At the r²SCAN level, FMg₃N₃Zr in Pm3̄m shows an incompressibility of 178 GPa. At the PBEsol level, Ac₂CsCuSSe₃ in Cmcm (element: Cu) shows a PBEsol frequency of the softest mode among q = 0 optical phonons and cell-doubling phonons of 19 cm-1.